Calculated properties

HSE06 on r2SCAN geometries gives interstitial Si at the perfect 60° dislocation in Si (Fd-3m) (Burgers vector 1/2⟨110⟩, line along ⟨110⟩, glide plane (111), core structure: glide set, with a 5/7 ring and its core atoms paired along the line, one defect per 15.4 Å of line) (remark: the same calculation in r2SCAN missed its lab check) a segregation energy from the bulk (charge state +2) to the dislocation core (charge state 0), Fermi level at mid-gap, sign chosen so that positive means attraction of 2.12 eV and an E_b to the dislocation (q = 0, E_b > 0 attractive) of 2.42 eV.
dielectric-dependent r2SCAN hybrid on r2SCAN geometries gives In on Si's site at the C core of the Lomer edge dislocation in SiC (F-43m) (Burgers vector 1/2⟨110⟩, line along ⟨110⟩, glide plane (001), core structure: 5/7 ring, one defect per 12.3 Å of line) (remark: the same calculation in r2SCAN missed its lab check in Si; the crystal between the cell's cores is strongly sheared) an E_b to the dislocation (q = -1, E_b > 0 attractive) of 2.66 eV.
dielectric-dependent r2SCAN hybrid on r2SCAN geometries gives B_Ga at the Ga core of the Lomer edge dislocation in cubic GaAs (F4̄3m, no. 216) (Burgers vector 1/2⟨110⟩, line along ⟨110⟩, glide plane (001), core structure: 5/7 ring, one defect per 16.0 Å of line) (remark: the same calculation in r2SCAN missed its lab check in Si; the crystal between the cell's cores is strongly sheared) an E_b to the dislocation (q = 0, E_b > 0 attractive) of 1.12 eV.